Computed values

compound, space group, functional, enthalpy of formation [eV/atom]
CaNaRbH4, "I4mm, no. 107", r²SCAN, -0.34